DFT results

Calculations on the Fe_Si defect in elemental silicon (Si) (charge +1, spin 3/2, about Cs symmetry, nucleus: Si with 3 Si at 2.33 to 2.37 Å and 1 Fe at 2.36 Å, 2.36 Å from the atom with the most spin) with HSE06 (remark: not fully relaxed; may be spin-contaminated; not a gapped ground state in this method; sensitive to the k-mesh; the isotropic part lacks core polarization) yield an A_iso(²⁹Si) of 9.58 MHz and a b(²⁹Si) (A∥ = a + 2b) of -0.89 MHz.

With PBEsol on HSE06 geometries, we obtain for C on Si's site next to a vacancy of Si in 4H-SiC [P63mc] (4H polytype, charge -1, spin 3/2, on the hexagonal site of Si and the quasi-cubic site of Si, about Cs symmetry, nucleus: Si with 4 C at 1.82 to 1.90 Å, 3.79 Å from the atom with the most spin, mean of 2 alike) (remark: the isotropic part lacks core polarization) an A_iso(²⁹Si) of 7.58 MHz and a b(²⁹Si) (A∥ = a + 2b) of -0.25 MHz.

With DD-PBE0 on HSE06 geometries, we obtain for the V_N–Ti_Si center in beta-trisilicon tetranitride [#176] (charge -3, spin 1, on the N site with 3 Si at a mean 1.74 Å, about Cs symmetry, nucleus: Si with 4 N at 1.67 to 1.74 Å, 4.96 Å from the atom with the most spin, mean of 2 alike) (remark: the ground state is unsure; the isotropic part lacks core polarization) an A_iso(²⁹Si) of -7.62 MHz and a b(²⁹Si) (A∥ = a + 2b) of -0.51 MHz.

Calculations on P on Si's site in α-quartz SiO2 [P3221] (charge 0, spin 1/2, about C2 symmetry, nucleus: Si with 4 O at 1.61 to 1.62 Å, 3.02 Å from the atom with the most spin, mean of 2 alike) with r2SCAN on HSE06 geometries (remark: this charge is never the stable one; the isotropic part lacks core polarization) yield an A_iso(²⁹Si) of 3.32 MHz and a b(²⁹Si) (A∥ = a + 2b) of -1.06 MHz.